Simulation summary

When a neutral Zr-on-Sc antisite defect (Zr(Sc)) (9-fold site) in tetragonal Sc2Zr2BiAs (I4mm, tetragonal) (supercell size: 30 atoms) is calculated with DFT-r2SCAN, the average DOS within approximately ±0.4 eV of the Fermi level is 0.798 states/eV per atom.

We ran optPBE-vdW on ScCu4In (F-43m) (remark: doubtful) and found that its average DOS within approximately ±0.4 eV of the Fermi level is 0.243 states/eV per atom.

We ran DFT-HSE06 on MgZrPtAg (F-43m) and found that its average DOS within approximately ±0.4 eV of the Fermi level is 0.535 states/eV per atom.

We ran DFT-PBEsol on a neutral Ge vacancy (5-fold site) in Sr2Ag4SnGe3 (P-4m2) (30-atom cell) and found that its average DOS within approximately ±0.4 eV of the Fermi level is 0.438 states/eV per atom.

When a N-for-S substitution (N(S)) (site 1 of 2) in monoclinic Pt2SSe2Te (Cm, monoclinic) (1-in-6 replacement) is calculated with r2SCAN+D3(BJ), the average DOS within approximately ±0.4 eV of the Fermi level is 0.198 states/eV per atom.

When hexagonal Pt3In (P63/mmc, hexagonal) is calculated with DFT-r2SCAN, the average DOS within approximately ±0.4 eV of the Fermi level is 0.661 states/eV per atom.

When a neutral Co vacancy in Ca2CoNi3P4 (P-4m2) (40-atom cell) is calculated with DFT-HSE06, the average DOS within approximately ±0.4 eV of the Fermi level is 0.253 states/eV per atom, the spin polarization P close to the Fermi level is 10.98 %, the M_tot per cell is 10.46 μ_B and the largest local spin magnetic moment μ_spin is 1.961 μ_B.

When tetragonal Fe4Pt4Ni5 (I4/m, tetragonal) is calculated with DFT-r2SCAN, the average DOS within approximately ±0.4 eV of the Fermi level is 0.598 states/eV per atom, the spin polarization P close to the Fermi level is -54.66 % and the largest local spin magnetic moment μ_spin is 3.304 μ_B.

We ran DFT-PBEsol on a neutral Pd-on-Bi antisite defect (Pd(Bi)) (site 2 of 3) in tetragonal Ba2CaPd3Bi4 (P-4m2, tetragonal) (supercell size: 30 atoms) and found that its average DOS within approximately ±0.4 eV of the Fermi level is 0.509 states/eV per atom.

We ran DFT-r2SCAN on AuSnBi (P3m1) and found that its average DOS within approximately ±0.4 eV of the Fermi level is 0.499 states/eV per atom.

We ran r2SCAN+SOC on monoclinic Zr2Ti6Si7Ge (Cm, monoclinic) and found that its average DOS within approximately ±0.4 eV of the Fermi level is 0.367 states/eV per atom.

When an Au-for-Pd substitution (Au(Pd)) in tetragonal Rh2PdAl3 (P4/mmm, tetragonal) (1-in-4 replacement) is calculated with DFT (LDA), the average DOS within approximately ±0.4 eV of the Fermi level is 0.321 states/eV per atom.

When Hg substituting for Au in Au3Cu (Pm-3m) (4.17% Hg) is calculated with DFT-r2SCAN, the average DOS within approximately ±0.4 eV of the Fermi level is 0.287 states/eV per atom.

When NiAs-type AlAs (P63/mmc) is calculated with DFT-PBEsol, the average DOS within approximately ±0.4 eV of the Fermi level is 0.238 states/eV per atom.

When Mg3Y3PdAuCu (P3) is calculated with SG4, the average DOS within approximately ±0.4 eV of the Fermi level is 0.768 states/eV per atom.

When MnAu8Cu2 (C2/m) is calculated with vdW-DF2, the average DOS within approximately ±0.4 eV of the Fermi level is 0.325 states/eV per atom, the spin polarization P close to the Fermi level is -12.52 % and the largest local spin magnetic moment μ_spin is 3.787 μ_B.

When a neutral Y vacancy in YNi5B2 (Immm) (32-atom cell) is calculated with DFT-r2SCAN, the average DOS within approximately ±0.4 eV of the Fermi level is 0.504 states/eV per atom.

We ran DFT-HSE06 on a neutral Fe-on-Sr antisite in LiSr2Fe2N3 (C2/c) (32-atom cell) and found that its average DOS within approximately ±0.4 eV of the Fermi level is 0.011 states/eV per atom, its M_tot per cell is 4 μ_B and its largest local spin magnetic moment μ_spin is 3.148 μ_B.

We ran GAM on Sn substituting for Sc in ScAs (P63/mmc) (1 in 16) and found that its average DOS within approximately ±0.4 eV of the Fermi level is 0.267 states/eV per atom.

When the neutral O interstitial (O(i)) in tetragonal Sc2ZrGa9 (P4/mmm, tetragonal) (supercell size: 24 atoms) is calculated with DFT-r2SCAN, the average DOS within approximately ±0.4 eV of the Fermi level is 0.353 states/eV per atom.

We ran DFT-r2SCAN on a Mo-for-Zr substitution (Mo(Zr)) in rhombohedral Hf2ZrFe9 (R-3m, rhombohedral) (1-in-4 replacement) and found that its average DOS within approximately ±0.4 eV of the Fermi level is 0.546 states/eV per atom, its spin polarization P close to the Fermi level is -12.60 %, its M_tot per cell is 73.75 μ_B and its largest local spin magnetic moment μ_spin is 2.640 μ_B.

When a neutral Ag vacancy in Ag6Al (R-3) (28-atom cell) is calculated with DFT-r2SCAN, the average DOS within approximately ±0.4 eV of the Fermi level is 0.277 states/eV per atom.

When a Li-for-Ir substitution (Li(Ir)) in hexagonal IrAl3 (P63/mmc, hexagonal) (Li doping level: 5.56%) is calculated with DFT-HSE06, the average DOS within approximately ±0.4 eV of the Fermi level is 0.168 states/eV per atom.

When a neutral Nb vacancy defect (Va(Nb)) in monoclinic NbV2Ga2 (C2/m, monoclinic) (supercell size: 30 atoms) is calculated with r2SCAN+D3(BJ), the average DOS within approximately ±0.4 eV of the Fermi level is 0.674 states/eV per atom.